First-principles data

Crystal; Symmetry; System; Method; Remark; Result
InZn2AgSr; Imm2, No. 44; (100) slab, d_slab = 8.7 Å; optPBE-vdW; doubtful: it includes the strain energy of another functional's geometry; surface energy γ 0.8 J/m²
tetragonal ReCaBa2O6; -; (100) slab, d_slab = 11.8 Å; GGA-PBEsol; -; surface energy γ 1.0 J/m²
Sn6Au2NiPd; P21/c, No. 14; -; GGA-PBEsol; -; mean density of states in a window of roughly ±0.4 eV centred on EF 0.408 states/eV per atom
Al2Pt3; P63/mmc, No. 194; (0001) slab, d_slab = 13.0 Å; HSE12; -; mean density of states in a window of roughly ±0.2 eV centred on EF 0.239 states/eV per atom
Al3MoSc4; Fmmm, No. 69; -; GGA-PBEsol; -; "lattice parameter a 6.676 Å; b-axis lattice constant 6.691 Å; lattice parameter c 13.31 Å; density 3.986 g cm⁻³; average nearest-neighbor distance ⟨dNN⟩ 2.860 Å; average distance between Sc and its 14 nearest neighbours 3.082 Å"
ScPdGa4; P21/m; -; r²SCAN; -; mean density of states in a window of roughly ±0.4 eV centred on EF 0.271 states/eV per atom
In4PdIrBa2; Amm2, No. 38; (010) slab, d_slab = 11.3 Å; GGA-PBEsol; -; calculated energy gap 0.0 eV
FrPbSb; C2/m; (110) surface, 8.6 Å film; HSE; -; calculated energy gap 0.8 eV